{"compound": "τ-MnAl", "space_group": "P4/mmm", "system": "Co substituting for Mn, 1 in 16", "method": "PBEsol+DMFT", "largest screened d-shell local moment in the paramagnetic phase [μB]": 2.643, "highest instantaneous on-site magnetic moment of the d electrons [μB]": 3.010}
{"compound": "TaGeSb", "system": "thin (100)-oriented layer, film thickness ~7 Å, plane indexed on the ordered lattice, V replacing the outermost Ta atoms", "method": "PBEsol+DMFT", "largest screened d-shell local moment in the paramagnetic phase [μB]": 1.866, "highest instantaneous on-site magnetic moment of the d electrons [μB]": 2.555}
{"compound": "TiCu4", "space_group": "Pnma", "system": "(001) surface, 12.8 Å film", "method": "PBEsol+DMFT", "largest screened d-shell local moment in the paramagnetic phase [μB]": 0.258, "highest instantaneous on-site magnetic moment of the d electrons [μB]": 1.698, "quasiparticle mass enhancement factor m*/mb": 1.137}
{"compound": "Ti2RuRh", "space_group": "Fm-3m", "system": "neutral Ti vacancy, 32-atom cell", "method": "PBEsol+DMFT", "largest screened d-shell local moment in the paramagnetic phase [μB]": 0.111, "highest instantaneous on-site magnetic moment of the d electrons [μB]": 1.567}
{"compound": "Pb3Hf2TiO9", "space_group": "P3m1", "system": "Nb substituting for Hf (site 1 of 2), 1 in 4", "method": "PBEsol+DMFT", "largest screened d-shell local moment in the paramagnetic phase [μB]": 0.166, "highest instantaneous on-site magnetic moment of the d electrons [μB]": 1.351}
{"compound": "FeCoNiAl", "space_group": "F-43m, no. 216", "system": "Ni_Al×, 32-atom host supercell", "method": "PBEsol+DMFT", "largest screened d-shell local moment in the paramagnetic phase [μB]": 2.532, "highest instantaneous on-site magnetic moment of the d electrons [μB]": 2.744}
{"compound": "HfMn₆Sn₆", "space_group": "P6/mmm, no. 191", "method": "PBEsol+DMFT", "largest screened d-shell local moment in the paramagnetic phase [μB]": 2.324, "highest instantaneous on-site magnetic moment of the d electrons [μB]": 2.852}
{"compound": "copper(II) metasilicate (CuSiO₃)", "space_group": "Pmma, no. 51", "system": "Ti_Si, doped with 25% titanium", "method": "PBEsol+DMFT", "remark": "not the ground state", "largest screened d-shell local moment in the paramagnetic phase [μB]": 0.856, "highest instantaneous on-site magnetic moment of the d electrons [μB]": 0.939}
{"compound": "WPd₂Ag", "space_group": "P4/mmm, no. 123", "system": "(110) face, 3.9 Å slab", "method": "PBEsol+DMFT", "largest screened d-shell local moment in the paramagnetic phase [μB]": 0.020, "highest instantaneous on-site magnetic moment of the d electrons [μB]": 0.729, "quasiparticle mass enhancement factor m*/mb": 1.017}
{"compound": "Zr3Fe2Cu2P4", "space_group": "P-3m1", "method": "PBEsol+DMFT", "largest screened d-shell local moment in the paramagnetic phase [μB]": 0.306, "highest instantaneous on-site magnetic moment of the d electrons [μB]": 1.740}
{"compound": "NiSe", "space_group": "P42/mnm", "method": "PBEsol+DMFT", "largest screened d-shell local moment in the paramagnetic phase [μB]": 0.120, "highest instantaneous on-site magnetic moment of the d electrons [μB]": 1.078, "quasiparticle mass enhancement factor m*/mb": 1.418}
{"compound": "cubic perovskite BaMoO₃", "space_group": "Pm-3m, no. 221", "system": "Br_O, 1/24 substitution", "method": "PBEsol+DMFT", "largest screened d-shell local moment in the paramagnetic phase [μB]": 1.039, "highest instantaneous on-site magnetic moment of the d electrons [μB]": 1.967}
{"compound": "MnCoPtGa", "space_group": "F-43m, no. 216", "system": "(110) face, 8.4 Å slab", "method": "PBEsol+DMFT", "largest screened d-shell local moment in the paramagnetic phase [μB]": 3.902, "highest instantaneous on-site magnetic moment of the d electrons [μB]": 3.999}
{"compound": "Ta3Nb2Fe", "space_group": "Cmmm", "method": "PBEsol+DMFT", "largest screened d-shell local moment in the paramagnetic phase [μB]": 0.416, "highest instantaneous on-site magnetic moment of the d electrons [μB]": 1.866, "quasiparticle mass enhancement factor m*/mb": 1.180}
{"compound": "CaMg₂MnSe₄", "space_group": "Fmmm, no. 69", "system": "V_Mn×, 32-atom host supercell", "method": "PBEsol+DMFT", "largest screened d-shell local moment in the paramagnetic phase [μB]": 4.745, "highest instantaneous on-site magnetic moment of the d electrons [μB]": 4.774}
{"compound": "HfTiRu", "space_group": "Cmcm, no. 63", "method": "PBEsol+DMFT", "largest screened d-shell local moment in the paramagnetic phase [μB]": 0.132, "highest instantaneous on-site magnetic moment of the d electrons [μB]": 1.601, "quasiparticle mass enhancement factor m*/mb": 1.108}
{"compound": "Ta₅Fe", "space_group": "C2/m, no. 12", "method": "PBEsol+DMFT", "largest screened d-shell local moment in the paramagnetic phase [μB]": 0.324, "highest instantaneous on-site magnetic moment of the d electrons [μB]": 1.790, "quasiparticle mass enhancement factor m*/mb": 1.130}
{"compound": "ZrTiMnRu", "space_group": "F-43m, no. 216", "method": "PBEsol+DMFT", "largest screened d-shell local moment in the paramagnetic phase [μB]": 0.555, "highest instantaneous on-site magnetic moment of the d electrons [μB]": 1.980, "quasiparticle mass enhancement factor m*/mb": 1.410}
{"compound": "Cu2Sb-type manganese aluminum germanide", "space_group": "P4/nmm, no. 129", "system": "Co_Al, doped with 25% cobalt", "method": "PBEsol+DMFT", "largest screened d-shell local moment in the paramagnetic phase [μB]": 2.118, "highest instantaneous on-site magnetic moment of the d electrons [μB]": 2.711}
{"compound": "Ni₇Al", "space_group": "I4/mmm, no. 139", "system": "(100) face, 5.2 Å slab", "method": "PBEsol+DMFT", "largest screened d-shell local moment in the paramagnetic phase [μB]": 0.638, "highest instantaneous on-site magnetic moment of the d electrons [μB]": 1.040, "quasiparticle mass enhancement factor m*/mb": 3.001}
{"compound": "TaCoAl₅", "space_group": "P4/mmm, no. 123", "method": "PBEsol+DMFT", "largest screened d-shell local moment in the paramagnetic phase [μB]": 0.076, "highest instantaneous on-site magnetic moment of the d electrons [μB]": 1.289}
{"compound": "La₂MnPt₄Si₃", "space_group": "P-4m2, no. 115", "system": "Co_Mn, 1/4 substitution", "method": "PBEsol+DMFT", "remark": "not the ground state", "largest screened d-shell local moment in the paramagnetic phase [μB]": 3.724, "highest instantaneous on-site magnetic moment of the d electrons [μB]": 3.850}
{"compound": "BaRh₂In", "space_group": "P6₃/mmc, no. 194", "method": "PBEsol+DMFT", "largest screened d-shell local moment in the paramagnetic phase [μB]": 0.115, "highest instantaneous on-site magnetic moment of the d electrons [μB]": 1.133, "quasiparticle mass enhancement factor m*/mb": 1.199}
{"compound": "NaBaCoH₆", "space_group": "F-43m, no. 216", "system": "Ca_Ba, 1/4 substitution", "method": "PBEsol+DMFT", "largest screened d-shell local moment in the paramagnetic phase [μB]": 0.000, "highest instantaneous on-site magnetic moment of the d electrons [μB]": 1.186}